Crystal & Space group & System & Functional & Remark & Result \\
\hline
strontium nitride hydride & R3̄m & Cuᵢ (q = 0), 28-atom supercell & PBEsol & - & calculated energy separation between the highest filled and lowest empty states 0.090 eV \\
potassium hexafluorozirconate & C2/c & V_Zr (q = 0), 54-atom supercell & r²SCAN+rVV10 & - & calculated energy separation between the highest filled and lowest empty states 1.942 eV \\
rock-salt tin selenide & Fm3̄m & Sn_Se (q = 0), 32-atom supercell & PBE0 & doubtful & calculated energy separation between the highest filled and lowest empty states 0.000 eV; total spin moment per cell 0.244 Bohr magnetons; maximum atom-resolved spin moment 0.008 Bohr magnetons \\
Hg₅O₄Cl₂ & Ibam & Oᵢ (q = 0), 44-atom supercell & LDA & - & calculated energy separation between the highest filled and lowest empty states 0.042 eV \\